crystal & space group & functional & hyperbolic spectral bandwidth Δ(ħω) [eV] & average imaginary part of the interband relative permittivity (800–2500 nm) \\
\hline
Ca7Al13 & P-3m1 & r2SCAN & 0.00 & 41 \\